K₄H₃F in I4/mmm, (100) slab, 13.7-Å-thick slab
functional: HSE06
distance between the film's outermost nuclei: 11.25 Å
shortest distance between two atoms: 2.680 Å

CoCuO₃ in R3̄
functional: CHGNet 0.3.0 (machine-learned potential)
volume: 9.4 Å³ per atom

Ta₂MoGa in P4/mmm, (110) slab, 9.4-Å-thick slab
functional: PBEsol
work function: 4.96 eV

Sn2Ge3Se2Te3 in R3m, (11-20) surface, 6.3 Å film
functional: HISS
ionization energy: 5.24 eV